Simulation summary

Crystal, Case, Method, Remark, Result
wurtzite GaN alloyed with Y at 50% of the cation sites, "fully relaxed, one Ga24Y24N48 SQS, uniform switching through the layered hexagonal (P6_3/mmc) structure", r2SCAN+rVV10, not checked against measurements, "ferroelectric switching energy barrier 142.6 meV per formula unit; energy offset of the reversed-polarization state from the starting state, without dopant migration 11.0 meV per formula unit"
wurtzite Al0.67Sc0.33N alloyed with La at 16.7% of the cation sites, "(0001) epitaxial film, biaxial strain of +3%, alloy modelled by one Al24Sc16La8N48 SQS, spatially uniform P reversal passing through hexagonal BN-like layers", GGA-PBEsol, not checked against measurements, "ferroelectric switching energy barrier 110.6 meV per formula unit; energy offset of the reversed-polarization state from the starting state, without dopant migration 9.0 meV per formula unit; half the switched polarization along c 73.9 μC cm⁻²"
polar orthorhombic (Pca21) Hf0.5Zr0.5O2 with Ga on 6.25% of the cation sites and compensating vacancies on 1.56% of the O sites, "(111) film at +1% biaxial strain, one quasi-random Hf15Zr15Ga2O63 cell, uniform polarization reversal with the polar and spacer layers swapping roles", LDA, not checked against measurements, "ferroelectric switching energy barrier 43.5 meV per formula unit; energy offset of the reversed-polarization state from the starting state, without dopant migration 26.9 meV per formula unit; half the switched polarization along c 46.4 μC cm⁻²"
polar orthorhombic (Pca21) ZrO2 with Gd on 6.25% of the cation sites and compensating vacancies on 1.56% of the O sites, "(001) film at 0% biaxial strain, one quasi-random Zr30Gd2O63 cell, uniform polarization reversal through the tetragonal structure", LDA, not checked against measurements, "ferroelectric switching energy barrier 24.9 meV per formula unit; energy offset of the reversed-polarization state from the starting state, without dopant migration 15.8 meV per formula unit; half the switched polarization along c 49.5 μC cm⁻²"
wurtzite Al0.67Sc0.33N with Ca on 12.5% of the cation sites and compensating vacancies on 4.17% of the N sites, "stress-free, one quasi-random Al26Sc16Ca6N46 cell, uniform polarization reversal through the layered hexagonal structure", HSE06 on r2SCAN+rVV10 geometries, not checked against measurements, ferroelectric switching energy barrier 44.8 meV per formula unit
polar Pca2₁ Hf0.5Zr0.5O2 containing Ca on 3.12% of cation sites together with compensating O-site vacancies on 1.56% of O sites, "-3% biaxially strained (111) film, disorder represented by a single Zr16Hf15CaO63 SQS, concerted polarization flip via Pbcm as the oxygens pass between cations from one side of their plane to the other", HSE06 on r2SCAN+rVV10 geometries, not checked against measurements, ferroelectric switching energy barrier 152.8 meV per formula unit
"Hf0.5Zr0.5O2 in the polar orthorhombic Pca2_1 structure with Al replacing 3.12% and Ga replacing 3.12% of the cations, charge-balanced by vacancies on 1.56% of the O sites", "unstressed, one Hf15Zr15AlGaO63 SQS, uniform polarization inversion, SA-type oxygen displacement across the cation planes, Pbcm structure on the path", r2SCAN+rVV10, not checked against measurements, "ferroelectric switching energy barrier 137.1 meV per formula unit; energy offset of the reversed-polarization state from the starting state, without dopant migration 7.9 meV per formula unit; half the switched polarization along c 71.7 μC cm⁻²"
polar orthorhombic (Pca21) ZrO2 with C on 3.12% of the cation sites, "stress-free, one quasi-random Zr31CO64 cell, uniform polarization reversal through the tetragonal structure", HSE06 on r2SCAN+rVV10 geometries, not checked against measurements, ferroelectric switching energy barrier 84.1 meV per formula unit
polar Pca2₁ orthorhombic ZrO2, "(111) film, equibiaxial strain +2%, lowest known unconstrained path from this search for polarization switching in 32 f.u.", LDA, not checked against measurements, ferroelectric switching energy barrier 24.6 meV per formula unit
wurtzite Ga0.75Sc0.25N with compensating vacancies on 4.17% of the cation sites and compensating vacancies on 4.17% of the N sites, "stress-free, one quasi-random Ga34Sc12N46 cell, lowest unconstrained path found for polarization reversal in 48 formula units", LDA, not checked against measurements, ferroelectric switching energy barrier 95.1 meV per formula unit
"polar orthorhombic (Pca21) ZrO2 with Gd on 6.25% of the cation sites, Si on 3.12% of the cation sites and compensating vacancies on 1.56% of the O sites", "stress-free, one quasi-random Zr29Gd2SiO63 cell, uniform polarization reversal through the tetragonal structure", r2SCAN+rVV10, not checked against measurements, "ferroelectric switching energy barrier 37.2 meV per formula unit; energy offset of the reversed-polarization state from the starting state, without dopant migration 35.6 meV per formula unit; half the switched polarization along c 41.3 μC cm⁻²"
polar Pca2₁ Hf0.5Zr0.5O2 containing Y on 6.25% of cation sites together with compensating O-site vacancies on 1.56% of O sites, "(001) thin film, in-plane biaxial strain -2%, one Hf15Zr15Y2O63 quasirandom supercell, homogeneous ferroelectric switching along the polar/spacer layer-exchange path", r2SCAN+rVV10, not checked against measurements, "ferroelectric switching energy barrier 52.8 meV per formula unit; energy offset of the reversed-polarization state from the starting state, without dopant migration 23.6 meV per formula unit; half the switched polarization along c 54.5 μC cm⁻²"
wurtzite AlN alloyed with Lu at 16.7% of the cation sites, "(0001)-oriented film at 0% biaxial strain, single Al40Lu8N48 special quasirandom structure, lowest unconstrained polarization-switching path found for 48 formula units", r²SCAN, not checked against measurements, ferroelectric switching energy barrier 73.0 meV per formula unit
Pca2₁ HfO2 with 12.5% Sn on the cation sites, "unstressed, one Hf28Sn4O64 SQS, uniform polarization inversion, SA-type oxygen displacement across the cation planes, Pbcm structure on the path", HSE06 on r2SCAN+rVV10 geometries, not checked against measurements, ferroelectric switching energy barrier 195.3 meV per formula unit
Pca2₁ Hf0.5Zr0.5O2 with 6.25% Ti on the cation sites, "(111) thin film, in-plane biaxial strain +3%, one Hf15Zr15Ti2O64 quasirandom supercell, homogeneous ferroelectric switching along the polar/spacer layer-exchange path", r2SCAN+rVV10, not checked against measurements; another path to the same state is lower, ferroelectric switching energy barrier 32.9 meV per formula unit
wurtzite GaN alloyed with Nd at 8.33% of the cation sites, "fully relaxed, one Ga44Nd4N48 SQS, uniform switching through the layered hexagonal (P6_3/mmc) structure", r²SCAN, not checked against measurements, "ferroelectric switching energy barrier 435.9 meV per formula unit; energy offset of the reversed-polarization state from the starting state, without dopant migration 0.9 meV per formula unit; half the switched polarization along c 126.1 μC cm⁻²"
"polar orthorhombic (Pca21) Hf0.5Zr0.5O2 with Ga on 6.25% of the cation sites, Sc on 6.25% of the cation sites and compensating vacancies on 3.12% of the O sites", "stress-free, one quasi-random Hf14Zr14Ga2Sc2O62 cell, uniform polarization reversal with oxygen crossing the cation planes, through Pbcm", HSE06 on r2SCAN+rVV10 geometries, not checked against measurements; a more distorted form of the stress-free polar phase is lower; includes an atom's hop to another site, ferroelectric switching energy barrier 161.8 meV per formula unit
wurtzite Al0.75Sc0.25N alloyed with Ga at 16.7% of the cation sites, "(0001) epitaxial film, biaxial strain of -1%, alloy modelled by one Al28Sc12Ga8N48 SQS, spatially uniform P reversal passing through hexagonal BN-like layers", GGA-PBEsol, not checked against measurements, "ferroelectric switching energy barrier 364.2 meV per formula unit; energy offset of the reversed-polarization state from the starting state, without dopant migration 4.0 meV per formula unit"
wurtzite Zn0.67Mg0.33O with Ga on 12.5% of the cation sites and compensating vacancies on 6.25% of the cation sites, "stress-free, one quasi-random Zn23Mg16Ga6O48 cell, lowest unconstrained path found for polarization reversal in 48 formula units", GGA-PBEsol, not checked against measurements, ferroelectric switching energy barrier 14.9 meV per formula unit
polar orthorhombic (Pca21) HfO2 with Ba on 3.12% of the cation sites and compensating vacancies on 1.56% of the O sites, "(001) film at 0% biaxial strain, one quasi-random Hf31BaO63 cell, uniform polarization reversal with the polar and spacer layers swapping roles", LDA, not checked against measurements, "ferroelectric switching energy barrier 65.9 meV per formula unit; energy offset of the reversed-polarization state from the starting state, without dopant migration 31.4 meV per formula unit; half the switched polarization along c 52.2 μC cm⁻²"
Pca2₁ ZrO2 with 18.8% Ti on the cation sites, "unstressed, one Zr26Ti6O64 SQS, +P to −P along the lowest unconstrained path located, 32 f.u. switched", r2SCAN+rVV10, not checked against measurements; the saddle is unconfirmed; may be too low, ferroelectric switching energy barrier 15.3 meV per formula unit
polar Pca2₁ Hf0.5Zr0.5O2 containing Mg on 3.12% of cation sites together with compensating O-site vacancies on 1.56% of O sites, "-2% biaxially strained (001) film, disorder represented by a single Zr16Hf15MgO63 SQS, concerted polarization flip via Pbcm as the oxygens pass between cations from one side of their plane to the other", LDA, not checked against measurements, "ferroelectric switching energy barrier 127.1 meV per formula unit; energy offset of the reversed-polarization state from the starting state, without dopant migration 0.6 meV per formula unit; half the switched polarization along c 66.1 μC cm⁻²"
"GaN (wurtzite), Sc content 16.7% of all cation sites, Sc in alternate (0001) layers only", "Ga40Sc8N48 cell relaxed to zero stress, spatially uniform P reversal passing through the layered hexagonal configuration", r²SCAN, not checked against measurements, "ferroelectric switching energy barrier 354.5 meV per formula unit; energy offset of the reversed-polarization state from the starting state, without dopant migration 0.2 meV per formula unit"
polar Pca2₁ Hf0.5Zr0.5O2 containing Co on 3.12% of cation sites together with compensating O-site vacancies on 1.56% of O sites, "unstressed, one Zr16Hf15CoO63 SQS, uniform polarization inversion, SA-type oxygen displacement across the cation planes, Pbcm structure on the path", r2SCAN+rVV10, not checked against measurements, "ferroelectric switching energy barrier 142.3 meV per formula unit; energy offset of the reversed-polarization state from the starting state, without dopant migration 0.6 meV per formula unit; half the switched polarization along c 66.2 μC cm⁻²"